First-principles data

When a (010)-oriented surface of AuSbS₂ (space group P1̄, No. 2) (film thickness 11.6 Å) is calculated with r2SCAN+SOC (remark: doubtful: it includes the strain energy of another functional's geometry), the surface energy per unit area is 0.33 J m⁻².